Simulation summary

alpha-GaN, N interstitial (Nᵢ), charge +2, spin 1/2, about C1 symmetry, nucleus: Ga with 4 N at 1.89 to 2.05 Å, 2.77 Å from the atom with the most spin by DD-PBE0 on HSE06 geometries (remark: the isotropic part lacks core polarization) → Fermi contact term for ⁶⁹Ga 72.3 MHz, dipolar hyperfine coupling T(⁶⁹Ga) (A∥ = A_iso + 2T) 21.8 MHz